crystal; symmetry; system; method; remark; E_f [eV]
NaCd2GaO4; I-42m; neutral Na vacancy, 40-atom cell, from the pure elements; HSE; doubtful: it includes the strain energy of another functional's geometry; 5.0
MoPtRh; I4mm; neutral antisite Rh on the Pt sublattice, 27 atoms per supercell, pure elements as reference; HSE; doubtful: it includes the strain energy of another functional's geometry; 0.2
Co2Ga3; P-3m1; neutral Ga-on-Co antisite, 30-atom cell, Ga-rich; HSE; doubtful: it includes the strain energy of another functional's geometry; -0.8
Ba3MnNb2O9; P-3m1; neutral Nb vacancy, 30 atoms per supercell, pure elements as reference; vdW-DF2; doubtful: it includes the strain energy of another functional's geometry; 6.5
In2SSeTe; -; neutral antisite Se on the Te sublattice in a sheet, 35 atoms per supercell, pure elements as reference; HSE; doubtful: it includes the strain energy of another functional's geometry; -0.7
Nb5Te; Cmmm; neutral Nb vacancy (site 3 of 3), Nb-rich limit, 24-atom supercell; optB86b-vdW; doubtful: it includes the strain energy of another functional's geometry; 2.9
HfS3Se3Sn2; -; neutral antisite Sn on the Se sublattice (next to 2 Hf and 1 Sn) in a sheet, 27 atoms per supercell, pure elements as reference; r²SCAN; doubtful; 2.3
Cu9Pd2Rh; P4/mmm; neutral Cu vacancy (site 3 of 4), 48 atoms per supercell, pure elements as reference; r2SCAN+SOC; doubtful: it includes the strain energy of another functional's geometry; 1.2
Cd4HgS4Se; Cm; neutral S vacancy (site 2 of 4), 30-atom cell, from the pure elements; MACE-MPA-0 (machine-learned potential); -; 2.6
AlGa5PSb5; P1; neutral antisite P on the Ga sublattice (site 4 of 5), 24 atoms per supercell, pure elements as reference; optPBE-vdW; doubtful: it includes the strain energy of another functional's geometry; 1.6
Ag6Ba2Sr; P-31m; neutral Ba vacancy, 27 atoms per supercell, pure elements as reference; GGA-PBEsol; -; 2.7
Hf2SSe7Ti2; P3m1; neutral antisite S on the Se sublattice (site 5 of 7), 36 atoms per supercell, pure elements as reference; BEEF-vdW; -; -0.5
Ga6PtSr; P4/mmm; neutral antisite Ga on the Pt sublattice, 32 atoms per supercell, pure elements as reference; WC; doubtful: it includes the strain energy of another functional's geometry; 1.7
TaNb7; I4/mmm; neutral Nb vacancy (site 1 of 3), 32-atom cell, Ta-rich; r²SCAN; -; 3.0
Al5Ba4GaSr; P-6m2; neutral Al vacancy (3-fold site), 33 atoms per supercell, pure elements as reference; r²SCAN; -; 1.1
Mo5W3; P4mm; neutral antisite W on the Mo sublattice (site 1 of 4), W-rich limit, 32-atom supercell; r²SCAN; -; 0.0
Re8Sc3U; P3m1; neutral Re vacancy (site 3 of 4), 36 atoms per supercell, pure elements as reference; LDA; doubtful: it includes the strain energy of another functional's geometry; 2.8
Cd4HgMgS6; Cm; neutral S vacancy (site 4 of 6), 36 atoms per supercell, pure elements as reference; LDA; doubtful: it includes the strain energy of another functional's geometry; 2.8
ZnTe; P-3m1; neutral Zn interstitial, 36-atom cell, Zn-rich; r2SCAN+D4; doubtful; 1.7
Hf3Rh2In3; P31m; neutral In vacancy, 48-atom cell, from the pure elements; rev-vdW-DF2; doubtful: it includes the strain energy of another functional's geometry; 2.2
AuCo2Hf5; I4/mcm; neutral native Hf interstitial, 32 atoms per supercell, pure elements as reference; SevenNet-l3i5 (machine-learned potential); -; 2.0
GeRuTi; Pnma; neutral antisite Ge on the Ti sublattice, 24 atoms per supercell, pure elements as reference; PET-MAD-S 1.6 (machine-learned potential); -; 2.4
Bi2CsMg4Sb; P4/mmm; neutral native Cs interstitial, 32 atoms per supercell, pure elements as reference; GGA-PBEsol; doubtful; 2.4
Al8IrRh2; P1; neutral Al vacancy (site 6 of 8), 33 atoms per supercell, pure elements as reference; PET-MAD-S 1.6 (machine-learned potential); -; 1.1
Al4Pt2TaTi; Pmm2; neutral Al vacancy (site 3 of 4), 32 atoms per supercell, pure elements as reference; PET-OMat-S (machine-learned potential); -; 2.2
Hf2Ni4Sb4Zr; I-42m; neutral Ni vacancy, 33 atoms per supercell, pure elements as reference; GGA-PBEsol; -; 1.4
Al4Ir5Mo; P4/mmm; neutral Mo vacancy, 40 atoms per supercell, pure elements as reference; r²SCAN; -; 3.1
Mo2PtTi3; P4/mmm; neutral H in an interstitial position, 24 atoms per supercell, pure elements as reference; OFR2; doubtful: it includes the strain energy of another functional's geometry; -0.4
Ag2AuSn; P4/mmm; neutral Sn-on-Au antisite, 32-atom cell, from the pure elements; GGA-PBEsol; -; 0.6
Ir2TaTi5; P-4m2; neutral antisite Ti on the Ta sublattice, 32 atoms per supercell, pure elements as reference; r2SCAN+rVV10; doubtful: it includes the strain energy of another functional's geometry; -0.1
CrMoPt14; P4/mmm; neutral antisite Cr on the Pt sublattice (site 3 of 5), 32 atoms per supercell, pure elements as reference; r2SCAN+rVV10; -; -0.8
AuSb2Sn3; I4/mmm; neutral Au vacancy, 30 atoms per supercell, pure elements as reference; r²SCAN; -; 1.0